## Ga7InSe5S3 (No. 156), (0001) plane strained biaxially by -4.5%
r2SCAN+D3(BJ) results
directionally averaged hole effective mass (harmonic mean): 0.425 mₑ
strain-induced change in total energy: 43.37 meV atom⁻¹
average of the two in-plane principal stresses (tension taken as positive): -6.912 GPa

## Ga3Se2S (P3m1)
DFT-LDA results
directionally averaged hole effective mass (harmonic mean): 0.232 mₑ

## Tl2GeClBr5 (No. 107)
r2SCAN meta-GGA results
remark: doubtful
directionally averaged hole effective mass (harmonic mean): 1.118 mₑ

## AlInPAs (No. 156)
r2SCAN meta-GGA results
directionally averaged hole effective mass (harmonic mean): 0.237 mₑ
G_VRH: 37.46 GPa
VRH-averaged elastic modulus E: 95.61 GPa
C11: 123.7 GPa
C12: 48.69 GPa